DFT results

rev-vdW-DF2//r2SCAN+rVV10 predicts that the reaction GaCH3(g) → GaCH3* (adsorption of a growth species) on clean InN(0001)-(2×2) surface with In adatoms (periodic surface cell, 1.30 nm²) (remark: not checked against measurements; its electronic state is in doubt) has an E_ads (negative for exothermic adsorption) of -2.18 eV. HSE06-D3(BJ) on r2SCAN+rVV10 geometries predicts that one Ne atom on free-standing graphene with a divacancy (remark: r2SCAN+rVV10 missed its lab check on the few such cases measured) has a physisorption energy (negative if bound) of -0.031 eV. vdW-DF2 gives clean RuAl(110) with adsorbed BH3 (associative (non-dissociative) adsorption at 1.00 nm⁻²) (remark: the same calculation in r2SCAN+rVV10 missed its lab check; partly dissociated, with a bond stretched by over 18%) an adsorption energy referenced to half a gas-phase B2H6 molecule of -0.85 eV. RPBE-D3//r2SCAN+rVV10 gives AlMe2Cl adsorbed on amorphous HfO2 with 6.7 OH per nm² (associative (non-dissociative) adsorption at 0.84 nm⁻²) (remark: not checked against measurements; one small patch, and a learned potential made the glass) an adsorption energy relative to ½ [AlMe2Cl]2 of -1.24 eV. HSE06-D3//r2SCAN+rVV10 predicts that AlMe2Cl adsorbed on Si(111), with one OH on each top Si atom (coverage 0.87 per nm², intact) (remark: not checked against measurements; an idealized termination) has an adsorption energy relative to ½ [AlMe2Cl]2 of -0.89 eV. r2SCAN+rVV10 predicts that AlMe3 adsorbed on hydroxylated α-Al2O3(1-102), with 4.1 terminal OH and 4.1 bridging OH per nm² (coverage 0.82 per nm², intact) (remark: not checked against measurements; at best metastable, as a reacted form is lower in r2SCAN+rVV10) has an adsorption energy relative to half a TMA dimer in the gas phase of -1.32 eV. RPBE on rescaled rev-vdW-DF2 geometries gives H/Al3Ti(110) (Al-terminated surface) (hydrogen coverage of 1.4 nm⁻², most stable position) (remark: the same calculation in rev-vdW-DF2 missed its lab check on pure metals) a reaction energy for 1/2 H2(g) → H(ads) (negative means exothermic) of 0.01 eV. vdW-DF2 gives AlMe2Cl adsorbed on Co(0001), with a full layer of H in fcc hollows (coverage 1.19 per nm², intact) (remark: not checked against measurements) an adsorption energy relative to ½ [AlMe2Cl]2 of 0.06 eV. r2SCAN+rVV10 gives AlMe2Cl adsorbed on bare wurtzite ZnO(10-10) (coverage 0.75 per nm², intact) (remark: not checked against measurements; at best metastable, as a reacted form is lower in r2SCAN+rVV10) an adsorption energy relative to ½ [AlMe2Cl]2 of -2.15 eV. rev-vdW-DF2 predicts that AlCl3 adsorbed on bare IrO2(110) (coverage 0.83 per nm², intact) (remark: the same calculation in r2SCAN+rVV10 missed its lab check; partly dissociated, with a bond stretched by over 18%; the thin slab distorts) has an adsorption energy referenced to half a gas-phase Al2Cl6 molecule of -3.14 eV. rev-vdW-DF2//r2SCAN+rVV10 predicts that the reaction InCH3(g) → InCH3* (adsorption of a growth species) on GaN(10-10) clean surface (periodic surface cell, 1.32 nm²) (remark: not checked against measurements) has an E_ads (negative for exothermic adsorption) of -1.99 eV. HSE06-D3(BJ) on r2SCAN+rVV10 geometries predicts that N2/graphene (one molecule, free-standing sheet, one C6 ring missing, 6 rim C replaced by O) (remark: r2SCAN+rVV10 missed its lab check on the few such cases measured) has a physisorption energy (negative if bound) of -0.134 eV. r2SCAN+rVV10 gives AlCl3/Cu(110), clean surface (associative (non-dissociative) adsorption at 0.93 nm⁻²) (remark: this method missed its lab check) an adsorption energy referenced to half a gas-phase Al2Cl6 molecule of -1.82 eV. ωB97M-V//r2SCAN+rVV10 predicts that AlMe3 adsorbed on α-cristobalite SiO2(101) with 4.9 single silanols per nm² (associative (non-dissociative) adsorption at 0.61 nm⁻²) (remark: the same calculation in r2SCAN+rVV10 missed its lab check) has an adsorption energy relative to half a TMA dimer in the gas phase of -0.62 eV. HSE06-D3(BJ)//r2SCAN+rVV10 gives the reaction As2(g) → As2* (adsorption of a growth species) on clean InP(001)-2×4 with mixed dimers (2.77 nm² cell) (remark: not checked against measurements; a bond of the slab itself opens) an E_ads (negative for exothermic adsorption) of -3.38 eV. ωB97M-V//r2SCAN+rVV10 predicts that AlMe3 adsorbed on fluorinated bixbyite Y2O3(111), with 3.1 bridging F per nm² (associative (non-dissociative) adsorption at 0.52 nm⁻²) (remark: not checked against measurements) has an adsorption energy relative to half a TMA dimer in the gas phase of -2.08 eV. HSE06-D3(BJ) on r2SCAN+rVV10 geometries gives one Ne atom on free-standing pristine monolayer 1T-HfS2 (remark: r2SCAN+rVV10 missed its lab check on the few such cases measured) a physisorption energy (negative if bound) of -0.039 eV. RPBE-D3(0) on rev-vdW-DF2 geometries predicts that one Ne atom on free-standing pristine monolayer 1H-TaS2 (remark: r2SCAN+rVV10 missed its lab check on the few such cases measured) has a physisorption energy (negative if bound) of -0.048 eV and an energy at the in-pore minimum relative to the free gas of 5.84 eV. RPBE//r2SCAN+rVV10 gives the reaction GaCl(g) → GaCl* (adsorption of a growth species) on clean Ge(001)-2×1 (2.56 nm² cell) (remark: not checked against measurements) an E_ads (negative for exothermic adsorption) of -0.52 eV. BEEF-vdW on rescaled rev-vdW-DF2 geometries gives P adsorbed on Rh(110) (phosphorus coverage of 1.6 nm⁻², most stable position) (remark: the same calculation in rev-vdW-DF2 missed its lab check on pure metals) an adsorption energy of P relative to gas-phase PH3 − 3/2 H2 (negative = exothermic) of -2.42 eV. HSE06-D3(BJ) on r2SCAN+rVV10 geometries gives one H2 molecule on free-standing pristine monolayer h-BN (remark: r2SCAN+rVV10 missed its lab check on the few such cases measured) a physisorption energy (negative if bound) of -0.056 eV. r2SCAN+rVV10 gives AlMe3 adsorbed on β-Si3N4(0001) with 6.0 F and 6.0 NH per nm² (associative (non-dissociative) adsorption at 0.67 nm⁻²) (remark: not checked against measurements; at best metastable, as a reacted form is lower in r2SCAN+rVV10) an adsorption energy relative to half a TMA dimer in the gas phase of -0.17 eV. rev-vdW-DF2 predicts that C adsorbed on Al/Co-terminated CoAl(110) (carbon coverage of 1.5 nm⁻², most stable position) (remark: this method missed its lab check on pure metals) has an energy of adsorption per C atom from CH4 gas, releasing 2 H2 to the gas phase (negative for an exothermic reaction) of 1.59 eV. r2SCAN+rVV10 predicts that AlCl3 adsorbed on fluorinated rutile SnO2(110), with 4.7 terminal F and 4.7 bridging F per nm² (coverage 0.78 per nm², intact) (remark: not checked against measurements; the gap nearly closes, so it's sensitive to the cell and method; depends on the slab's thickness; at best metastable, as a reacted form is lower in r2SCAN+rVV10) has an adsorption energy referenced to half a gas-phase Al2Cl6 molecule of -0.60 eV. ωB97M-V//r2SCAN+rVV10 gives AlMe2Cl adsorbed on bare anatase TiO2(101) (associative (non-dissociative) adsorption at 0.86 nm⁻²) (remark: not checked against measurements) an adsorption energy relative to ½ [AlMe2Cl]2 of -1.43 eV. r2SCAN+rVV10 on rescaled rev-vdW-DF2 geometries gives C adsorbed on Al/Sc-terminated Al3Sc(111) (carbon coverage of 1.1 nm⁻², most stable position) (remark: the same calculation in rev-vdW-DF2 missed its lab check on pure metals) an energy of adsorption per C atom from CH4 gas, releasing 2 H2 to the gas phase (negative for an exothermic reaction) of 1.94 eV. RPBE-D3//r2SCAN+rVV10 predicts that AlMe3 adsorbed on amorphous Si2N2O with 1.7 NH2, 3.4 OH and 3.4 NH per nm² (associative (non-dissociative) adsorption at 0.85 nm⁻²) (remark: not checked against measurements; one small patch, and a learned potential made the glass; the surface is metastable, as it has a lower form) has an adsorption energy relative to half a TMA dimer in the gas phase of -0.77 eV. r2SCAN+rVV10 predicts that AlMe2Cl adsorbed on bare NiAl(110) (coverage 1.08 per nm², intact) (remark: this method missed its lab check) has an adsorption energy relative to ½ [AlMe2Cl]2 of -0.55 eV. HSE06-D3//r2SCAN+rVV10 predicts that AlCl3 adsorbed on bare tetragonal SrTiO3(001), TiO2-ended (coverage 0.83 per nm², intact) (remark: not checked against measurements; partly dissociated, with a bond stretched by over 18%; the real surface's reconstruction is left out) has an adsorption energy referenced to half a gas-phase Al2Cl6 molecule of -3.71 eV. RPBE-D3//r2SCAN+rVV10 gives AlMe3 adsorbed on a free monolayer of MoSe2 (associative (non-dissociative) adsorption at 0.66 nm⁻²) (remark: not checked against measurements) an adsorption energy relative to half a TMA dimer in the gas phase of -0.20 eV. r2SCAN+rVV10 predicts that one O2 molecule on free-standing pristine monolayer 1H-MoS2 (remark: r2SCAN+rVV10 missed its lab check on the few such cases measured; the gas may also react with the sheet) has a physisorption energy (negative if bound) of -0.108 eV. vdW-DF2 gives AlCl3 on F-terminated TiN(111), with a full F layer occupying the next N layer's sites (associative (non-dissociative) adsorption at 1.08 nm⁻²) (remark: not checked against measurements; an idealized termination; at best metastable, as a reacted form is lower in r2SCAN+rVV10) an adsorption energy referenced to half a gas-phase Al2Cl6 molecule of -0.13 eV.